First-principles data

When Al0.5In0.5N (alloy, wurtzite, P63mc) is measured, the optical gap is 2.56 eV (film, sputtered on sapphire, degenerate n-type 10^20-10^21 cm-3, Burstein-Moss shifted). AlInN$_2$ [P3m1] (-1% strain applied along the [0001] axis) was studied in GW (G₀W₀@PBE), where its calculated min. direct gap equals 1.997 eV.

Within GGA-PBE, ScInNa$_2$F$_6$ [Fm$\bar{3}$m] is found to have a calculated min. direct gap of 2.406 eV.

Within PBE0, GeSi$_5$ [P3m1] is found to have a calculated min. direct gap of 2.822 eV.

Within HSE, GeSi$_2$ [Cm] (at a pressure of 2 GPa) is found to have a calculated min. direct gap of 1.095 eV.

Experimentally, unstrained CdBr2 (R-3m) has a band gap of 4.47 eV. CdBr$_2$ [R$\bar{3}$m] (at the lattice parameters of CdCl$_2$) was studied in LDA (VWN), where its calculated min. direct gap equals 2.693 eV.

Zn$_3$LuPAs$_2$ [P$\bar{6}$m2] (uniaxial [0001] strain of +1%, laterally clamped) was studied in PBEsol+U, where its calculated min. direct gap equals 1.037 eV.

Within PW91, TiGe [F$\bar{4}$3m] is found to have a calculated min. direct gap of 0.238 eV.

In experiments on Ga0.75Al0.25As (alloy, F-43m), the band gap is 1.81 eV (film, 300 K, direct, reflectivity). AlGa$_3$As$_4$ [Amm2] (at a pressure of 8 GPa) was studied in RPBE+D3, where its calculated min. direct gap equals 1.306 eV.

TiHfO4 [Pnc2] was studied in GGA-PBE, where its calculated min. direct gap equals 3.123 eV.

Experimentally, unstrained SiC (cubic, F-43m) has a smallest direct gap of 6.0 eV (300 K). 2H-SiC [P63mc] (+0.75% biaxial strain in the (0001) plane) was studied in GW (G₀W₀@LDA), where its calculated min. direct gap equals 4.907 eV.

Experiment gives unstrained SbSI (phase not stated) a smallest direct gap of 2.03 eV (thermoabsorption). SbSI [P21/m] (-1.5% uniaxial strain along [100]) was studied in PBE+D3(BJ) (remark: doubtful: the cells may differ in a second way, such as a distortion that only some of them made, so their differences needn't come from the stated change), where its calculated min. direct gap equals 1.465 eV.

Within HSE06@PBE, GaIn$_3$TeSe$_3$ [P3m1] (+1% strain applied along the [0001] axis) is found to have a calculated min. direct gap of 1.001 eV.